First-principles data

Within vdW-DF2, PtCuGaZn in F-43m (remark: doubtful: it includes the strain energy of another functional's geometry) is found to have a formation energy per atom of -0.12 eV atom⁻¹.

Within HSE06 hybrid DFT, Ga2In2Te3S in Cmmm, orthorhombic (remark: doubtful: it includes the strain energy of another functional's geometry) is found to have a ΔE relative to the Fmm2 configuration of 1.099 meV atom⁻¹.

Mo3VB4 in Cmc2_1, orthorhombic (ordering with Cmc21 symmetry, 40% of pairs unlike) was studied in r2SCAN-L, where its theoretical bandgap energy equals 0.00 eV.

Within PBEsol+DMFT, MnCdSi in P4/nmm, tetragonal (remark: not the ground state) is found to have a largest screened d-shell local moment in the paramagnetic phase of 2.515 μ_B and an instantaneous d-shell moment (maximum over sites) of 2.959 μ_B.

Ni2CuSn in Pmmn was studied in RPA@r2SCAN, where its formation energy per atom equals -0.19 eV atom⁻¹.

Within LDA+U, BiYO4 in I4_1/amd, tetragonal is found to have an effective mass of electrons of 0.19 m_e.

Within DFT (PBEsol), GaAlZr6P in P-6, hexagonal is found to have an average volume per atom of 19.6 Å³/atom.

tin monoxide in Pmn2_1, orthorhombic (biaxial ε∥ = -1%, (100) plane) was studied in r2SCAN+D3(BJ), where its lattice constant a equals 3.312 angstrom, its density ρ equals 5.934 g/cm3, its ⟨dNN⟩ equals 2.120 angstrom, its shortest bond length from O to its first coordination sphere equals 2.120 angstrom and its longest O–X distance (X = first-shell neighbor) equals 2.132 angstrom. Experiment gives unstrained SnO (tetragonal, P4/nmm) a density of 6.446 g/cm³ (273 K).